Formula	Case	Theory	Remark	Transition level above valence band of amorphous InGaZn4O7 (+1/0) [eV]
F_i near the a-HfO₂/a-InGaZn₄O₇ interface	site in a-InGaZn₄O₇ at 0.4 Å from interface no. 2, coordinated by 2 Hf in the +1 state and by 1 Hf in the -1 state	TASK	one site in one model; a metastable level in HSE06; the glass itself may hold the carrier; includes a wider rearrangement of the stack; involves a charge at which the stack's own anions bond to each other; the defect moves or rebonds away from this site; not converged with the cell's size; the same calculation in HSE06 missed its lab check	1.39